Formula, Case, Method, Remark, Result
"CH₃CC on Si-terminated RhSi(011) in the MnP structure, indexed with b < a < c", -, rev-vdW-DF2, this method missed its lab check, formation energy (against CH4(g) and H2(g)) 3.64 eV
MoH(cyclo[CCHCHCHCH])(CO)3 adsorbed on Mo(110), -, optB88-vdW//rev-vdW-DF2, "the same calculation in rev-vdW-DF2 missed its lab check; some starts fell apart, so it may be short-lived", "formation energy (against Mo(s), CH4(g), H2O(g) and H2(g)) 6.55 eV"
carbon adatom on the silicon-terminated Mo₃Si(110) surface, -, optB88-vdW//rev-vdW-DF2, the same calculation in rev-vdW-DF2 missed its lab check, formation energy (against CH4(g) and H2(g)) 2.44 eV
interstitial H2O (molecular or as 2 OH) in a-In-Ga-Zn-O with In:Ga:Zn = 2:1:2, "at a site beside a void where it rests at charge 0 as two hydroxyls, with O bonded to In at 2.19 Å, Zn at 2.24 Å, In at 2.28 Å, and O bonded to Zn at 2.07 Å, Zn at 2.15 Å, In at 2.23 Å, Fermi level at the conduction band minimum, against water vapour", HSE06, "a learned potential made the glass; not checked against measurements, and a related check on crystals missed; without dispersion; one site in one model", formation energy (charge 0) -0.57 eV